MgCoSb (space group F-43m) | mBEEF | density of states N(E) averaged over approximately EF ± 0.2 eV 0.815 states/eV per atom | mean magnitude of the group velocity on the Fermi surface 4.885 10⁵ m/s
LaYCu2 (space group Fm-3m) | MS-B86bl | density of states N(E) averaged over approximately EF ± 0.2 eV 0.713 states/eV per atom